DFT results

[r2SCAN+rVV10] Si(001)-(2×1)-H surface with the in-plane lattice strained −1.5% from its unstrained value, reaction SiH4(g) + H* → SiH3* + H2(g) (exchange with a surface group; the molecule's Si atom gives one of its own H atoms to the leaving group, and takes the surface's) at a surface Si atom, surface cell area 2.29 nm²: zero-point vibrational energy (ZPVE) correction to the barrier height, measured from the adsorbed state = -0.13 eV, ΔZPE of the transition state relative to the separated reactants = -0.09 eV, ΔZPE_ads before reaction = 0.04 eV, zero-point energy correction to the reaction energy from the separated reactants to the separated products = -0.10 eV
[r2SCAN+rVV10] hydroxylated α-cristobalite SiO2(101) with 4.9 single silanols per nm², reaction O-AlMe(OiPr)* + O3 → O-Al(OiPr)(CH2-OOOH)* (oxidant's insertion; following O-H* + AlMe2(OiPr) → O-AlMe(OiPr)* + CH4; the grafted Al is bonded to one O and one OH of the surface), surface cell area 1.63 nm²: zero-point vibrational energy (ZPVE) correction to the barrier height, measured from the adsorbed state = -0.03 eV, ΔZPE of the transition state relative to the separated reactants = 0.00 eV, ΔZPE_ads before reaction = 0.03 eV, zero-point vibrational contribution to the energy of reaction, with the separated reactants as the zero of energy and the product as the final state = 0.15 eV
[r2SCAN+rVV10] otherwise clean Si(001)-2×1, with its top two layers of Ge, reaction Cl* + H* → HCl(g) (recombinative desorption) at the two atoms of one dimer (Ge-Cl and Ge-H), surface cell area 2.36 nm²: zero-point energy correction to the activation energy = -0.09 eV, zero-point energy correction to the reaction energy to the separated products = -0.06 eV